First-principles data

Within DD-PBE0, Li2SrSnSe4 (space group I-42m) is found to have a calculated electronic band gap of 2.94 eV.
Mg3Rh2Au (space group Cmmm) (with the lattice vectors of Mg3Rh2Ni) was studied in OFR2, where its calculated electronic band gap equals 0.00 eV.
Mg2Cd4TeSSe4 (space group C2/m) was studied in HISS, where its calculated electronic band gap equals 0.66 eV.
Within PBEsol+DMFT, Ti2ZnPb (space group P4/mmm) is found to have a calculated electronic band gap of 0.00 eV.
Within HISS, Al3P2As (space group Pmn2_1) is found to have a calculated electronic band gap of 2.28 eV.
Within GW (G0W0 from HSE06), LiZn2GaO4 (space group I-42m) (with the lattice vectors of LiZn2AlO4) is found to have a calculated electronic band gap of 4.53 eV.
Within DFT-HSE06, Al4GaN5 (space group Immm) is found to have a calculated electronic band gap of 4.55 eV.
Within HSE03, Sc2TiN (space group Immm) is found to have a calculated electronic band gap of 0.00 eV.
KCuH2 (space group C2/m) was studied in DFT-r2SCAN, where its calculated electronic band gap equals 1.52 eV.
rock-salt barium selenide was studied in DFT-PBEsol, where its calculated electronic band gap equals 1.84 eV. Experimentally, BaSe (Fm-3m) has a band gap of 3.7 eV.
Within r2SCAN+SOC, Cu2InAlS2Se2 (space group P1) is found to have a calculated electronic band gap of 0.92 eV.
ScNb2Mn3 (space group P4/mmm) (at 8 GPa) was studied in DFT-HSE06, where its calculated electronic band gap equals 0.00 eV.